Formula & Space group & Method & Result \\
\hline
ordered CaSe$_{0.5}$S$_{0.5}$ & R$\bar{3}$m & r²SCAN & volume 24.6 Å³/atom \\
Al$_5$PBi$_2$Sb$_2$ & R3m & LDA & lowest optical phonon at the zone centre (negative if imaginary) 30.20 cm⁻¹ \\